DFT results

crystal  case  method  atomic f spin population ρf (PAW sphere) [electrons]
zircon (ZrSiO4)  Al_Si-v_O complex, charge 0, spin 1/2, about Cs symmetry, nucleus: Zr with 7 O at 2.09 to 2.23 Å, 3.07 Å from the atom with the most spin  HSE06  0.001